First-principles data

We ran PBEsol on VFe in Pm-3m and found that its theoretical VBM–CBM gap is 0.0 eV.
We ran PBEsol on In2Ga3AlN6 in Cm and found that its lattice parameter along the a axis is 17.16 angstrom, its lattice constant b is 3.276 angstrom, its unit cell dimension c is 5.672 angstrom, its crystal density is 6.068 g/cc, its mean nearest-neighbour distance is 1.950 angstrom and its angle between the a and c axes of the conventional cell is 109.3 °.
We ran EAM (force field) on Ag3Cu3Al2 in R-3m and found that its cell volume per atom is 15 A^3/atom.
When Mn2FeCo in P4/mmm (uniaxial strain ∥ [001]: +2%, transverse dimensions constant) is calculated with PBEsol, the magnetic moment is 1.8 Bohr magnetons per atom.